Simulation summary

At the r2SCAN meta-GGA level, Na₃NpTi₂S₆ (No. 12) shows an average partial charge on sodium by Bader partitioning of 0.86 e, an average partial charge on neptunium by Bader partitioning of 1.89 e, an average partial charge on titanium by Bader partitioning of 1.70 e and an average partial charge on sulfur by Bader partitioning of -1.31 e.